DFT-HSE06 predicts that interstitial Si near the interface of Si4O5N2 on Si(001) (d = 1.6 Å into Si from interface 1, 5-fold Si coordination for q = +2, 4-fold for q = -1) (remark: one site in one model; the defect moves or rebonds away from this site; its depth differs with its charge; this method missed its lab check; includes rebonding) has a defect level for the vertical transition from charge +2 to +1, measured from the silicon valence band edge of 0.48 eV, an ionic relaxation energy in charge state +1 after a vertical transition from charge state +2 of 0.43 eV and a configuration coordinate displacement ΔQ for the +2/+1 transition of 4.7 amu^½ Å. DFT-HSE06 gives W on Si's site near the interface of SiO2 on Si(001) (model 3) (1.4 Å deep in the a-SiO2 layer measured from interface 2, bonded to 4 O) (remark: one site in one model; one charge is only metastable; a lower electronic state wasn't relaxed; not converged with the cell's size; this method missed its lab check) a defect level for the vertical transition from charge +2 to +1, measured from the silicon valence band edge of -0.17 eV, an ionic relaxation energy in charge state +1 after a vertical transition from charge state +2 of 0.58 eV and a configuration coordinate displacement ΔQ for the +2/+1 transition of 3.3 amu^½ Å. DFT-HSE06 gives Si3N4/Si(001) interface with a nearby nitrogen vacancy (0.5 Å deep on the Si side of interface 2, 3 Si bonds at the site) (remark: one site in one model; the carrier is trapped on other atoms nearby; its rebonding leaves an atom further out short of a bond; not converged with the cell's size; this method missed its lab check) a defect level for the vertical transition from charge 0 to -1, measured from the silicon valence band edge of 0.78 eV, an ionic relaxation energy in charge state -1 after a vertical transition from charge state 0 of 0.35 eV and a configuration coordinate displacement ΔQ for the 0/-1 transition of 2.4 amu^½ Å. DFT-HSE06 gives H interstitial near the Si(001) interface with HfO2 (0.7 Å into the amorphous HfO2 from interface 1, the upper (001) face of Si against HfO2, bonded to 1 O at charge +1, bonded to 1 Hf + 1 Si at charge -1) (remark: one site in one model; a metastable level; its rebonding leaves an atom further out short of a bond; this method missed its lab check; includes rebonding) a defect level for the vertical transition from charge 0 to -1, measured from the silicon valence band edge of 1.03 eV, an ionic relaxation energy in charge state -1 after a vertical transition from charge state 0 of 0.99 eV and a configuration coordinate displacement ΔQ for the 0/-1 transition of 8.4 amu^½ Å.